## AgFrF6 (R-3m)
r2SCAN results
electron DOS mass mde: 8.2 m0
Nc at 300 K: 5.9e+20 per cm³
gap to the next-higher conduction band: 0.00 eV
hole effective mass: 5.4 m0
mdh*: 15 m0
Nv at 300 K: 1.5e+21 per cm³

## Si2H6S (Pbcn)
r2SCAN with spin–orbit coupling results
energy separation of the spin-split valence bands: 0.00 meV
valence-band spin-splitting strength αv: 0.00 eV Å
spin splitting ΔCB: 0.00 meV
conduction-band spin-splitting coefficient α: 0.00 eV Å

## CH3Cl3Sn (Pnma)
r2SCAN+rVV10 results
zz component of the Sn electric-field-gradient tensor in its principal axis system: -26.5 ×10²¹ V/m²
Sn-site field-gradient asymmetry parameter: 0.18
zz component of the C electric-field-gradient tensor in its principal axis system: 2.36 ×10²¹ V/m²
C-site field-gradient asymmetry parameter: 0.01

## CsNaFe9P6O24F2 (P-1)
r2SCAN+U results
E_f: -2.24 eV atom⁻¹